Computed values

intermetallic Ta3Nb8 (space group C2/m)
functional: HSE06
density of states within about 0.4 eV of the Fermi level: 1.163 states/eV per atom

Al6AsSb5 (space group Cm), neutral vacant aluminum site (site 1 of 6), 48-atom cell, from the pure elements
functional: PET-MAD-S 1.6+D3(BJ) (machine-learned potential)
defect formation energy: 2.8 eV